DFT results

| Formula | Space group | Theory | Elastic constant C46 [GPa] |
|---|---|---|---|
| Al2Ca4Si2O11 | C2 | DFT (r2SCAN) | -21.5 |